DFT results

1. monoclinic Ga4AlSb5 (gallium aluminum antimonide) (space group Cm), Te-for-Sb substitution (site 1 of 5), 1/15 substitution: DFT (LDA) length of lattice vector a 7.503 Å, unit-cell parameter b 4.318 Å, c lattice constant 17.53 Å, average distance from the impurity site to the 4 nearest atoms 2.727 Å, relative variation of the volume per atom 1.380 %
2. orthorhombic W2Se3Te (space group Pmn2_1), two-dimensional structure, 1L: DFT (r2SCAN) hole effective mass (harmonic mean over directions) 0.462 m0
3. rhombohedral NiClI (space group R3m), two-dimensional structure, 2-layer: rev-vdW-DF2 average distance from each atom to its closest neighbor 2.534 Å, thickness excluding van der Waals radii 8.911 Å, avg. interlayer spacing 6.090 Å
4. D022 VNi3: SevenNet-0 (machine-learned potential) E_form -0.25 eV/atom
5. (010)-oriented orthorhombic CoNiGeSi surface (space group Pmn2_1), 15.8 Å thick: DFT-PBEsol work function φ 4.78 eV
6. tetragonal Sc3InN4 (scandium indium nitride) (space group I4/mmm), (100) slab, 11.3 Å thick: DFT (r2SCAN) E_vac − E_VBM 4.11 eV
7. (10-10)-oriented wurtzite BeO surface (space group P6_3mc), 9.3 Å thick: DFT-PBEsol surface energy γ 1.52 J m⁻²
8. B2 CoAl (space group Pm-3m): DFT (r2SCAN) near-Fermi-level density of states (DOS, window half-width ≈ 0.4 eV) 0.364 states/eV per atom
9. rhombohedral ZnSnBr6 (zinc tin bromide) (space group R3), two-dimensional structure, 3-layer: PBE+D3(BJ) average distance from each atom to its closest neighbor 2.630 Å, thickness excluding van der Waals radii 15.60 Å, avg. interlayer spacing 6.274 Å
10. In2Ga2Se3Te (space group P3m1), neutral Se vacancy (site 2 of 3), under -3% of biaxial strain in the (0001) plane (on the ordered crystal's own axes), 32-atom cell, from the pure elements: PBE+D3(BJ) formation energy E_f 1.88 eV
11. Ge2SiC (space group R3m), (11-20) surface, 3.5 Å film: DFT (LDA) average distance from each atom to its closest neighbor 1.939 Å, distance between the top and bottom atomic planes of the slab 2.877 Å, shortest nearest-neighbor distance 1.795 Å
12. (11-20)-oriented rhombohedral InGaPSb surface (space group R3m), 4.3 Å thick: DFT (LDA) conduction band minimum below the vacuum level 3.78 eV